We ran r2SCAN on CaAg2GaF8 in P2/m and found that its number of electrons in occupied 2p states per F atom is 5.7 and its barycentre of the filled part of the F 2p band referenced to the valence band edge Ev is -3.69 eV.
When Ca3TeS2 in Immm is calculated with r2SCAN+rVV10, the computed minimum direct band gap is 2.34 eV and the computed fundamental gap including spin–orbit effects is 1.85 eV.